At the r²SCAN with HSE06 band edges level, As vacancy in zinc-blende GaAs (F-43m) shows a transition level above valence band (+1/0) of 0.73 eV, a transition level below conduction band (+1/0) of 0.62 eV, a transition level above valence band (0/-1) of 0.90 eV, a transition level below conduction band (0/-1) of 0.45 eV, a transition level above valence band (-1/-3) of 0.97 eV and a transition level below conduction band (-1/-3) of 0.38 eV.

At the HSE06 level, interstitial Ru in HfO2 (Pca21) (remark: further charges may be stable) shows a transition level above valence band (+4/+3) of 0.74 eV, a transition level below conduction band (+4/+3) of 5.34 eV, a transition level above valence band (+3/+2) of 1.67 eV, a transition level below conduction band (+3/+2) of 4.42 eV, a transition level above valence band (+2/0) of 3.71 eV and a transition level below conduction band (+2/0) of 2.37 eV.

At the DD-RSH-CAM level, interstitial H in Sr2Bi2O7 (Imma) shows a transition level above valence band (+1/0) of 2.64 eV and a transition level below conduction band (+1/0) of 0.01 eV.

At the HSE06 level, a H interstitial in orthorhombic KO₁₃P₄Ta (No. 19) (remark: further charges may be stable) shows a transition level above valence band (+1/-1) of 4.67 eV and a transition level below conduction band (+1/-1) of 0.76 eV.

According to DD-RSH-CAM, Al substituting for Mg in trigonal As₄BaMg₅ (No. 164) (site 2d at 1/3 2/3 0.21) has a transition level above valence band (+1/0) of 1.47 eV and a transition level below conduction band (+1/0) of 0.02 eV.

At the r²SCAN with HSE06 band edges level, a H interstitial in wolframite-type scandium orthotantalate (No. 13) (remark: further charges may be stable) shows a transition level above valence band (+1/-1) of 4.65 eV and a transition level below conduction band (+1/-1) of 1.15 eV.

According to DD-RSH-CAM, F substituting for O in triclinic C₃H₁₂NNaO₈P₂ (No. 2) (site 2i at 0.36 0.3 0.97) has a transition level above valence band (+1/-1) of 5.26 eV and a transition level below conduction band (+1/-1) of 4.10 eV.

At the HSE06 level, In substituting for Mg in magnesium monoxide (remark: further charges may be stable) shows a transition level above valence band (+1/0) of 5.85 eV, a transition level below conduction band (+1/0) of 0.69 eV, a transition level above valence band (0/-1) of 5.86 eV and a transition level below conduction band (0/-1) of 0.68 eV.

According to DD-RSH-CAM, a vacancy on the N sublattice in monoclinic Al₂GaN₃ (No. 8) (site 2a at 0.85 0 0.82) (remark: further charges may be stable) has a transition level above valence band (+3/+1) of 1.15 eV, a transition level below conduction band (+3/+1) of 4.27 eV, a transition level above valence band (+1/0) of 4.23 eV, a transition level below conduction band (+1/0) of 1.18 eV, a transition level above valence band (0/-1) of 4.53 eV and a transition level below conduction band (0/-1) of 0.88 eV.

At the r²SCAN with HSE06 band edges level, O vacancy in KBaYSi2O7 (P21/c) (site 4e at 0.18 0.7 0.76) (remark: further charges may be stable) shows a transition level above valence band (+2/0) of 2.78 eV and a transition level below conduction band (+2/0) of 3.71 eV.

At the HSE06 level, a H interstitial in rhombohedral CaF₆Sn (No. 148) (remark: further charges may be stable) shows a transition level above valence band (+1/-1) of 6.35 eV and a transition level below conduction band (+1/-1) of 1.80 eV.

At the HSE06 level, a H interstitial in orthorhombic lanthanum lutetium oxide (No. 62) (remark: further charges may be stable) shows a transition level above valence band (+1/-1) of 3.66 eV and a transition level below conduction band (+1/-1) of 2.70 eV.